First-principles data

## In7GaP7As [No. 6]
DFT-HSE06 results
calculated largest E_g near the Fermi energy: 1.278 eV
calculated occupied-unoccupied gap: 1.278 eV

## Cu2ZnSnS4 (CZTS) [No. 121]
HISS+SOC results
calculated largest E_g near the Fermi energy: 1.653 eV
calculated occupied-unoccupied gap: 1.653 eV

## HfSn2SiO8 [No. 71], neutral vacancy on the O sublattice (VO) (next to 1 Si and 2 Sn), supercell of 24 atoms
ωB97X results
calculated largest E_g near the Fermi energy: 7.096 eV
calculated occupied-unoccupied gap: 7.096 eV

## Sc4In2AlN7 [No. 44], neutral antisite Al on the In sublattice (AlIn) (site 1 of 2), supercell of 28 atoms
DFT-PBEsol results
calculated largest E_g near the Fermi energy: 1.173 eV
calculated occupied-unoccupied gap: 1.173 eV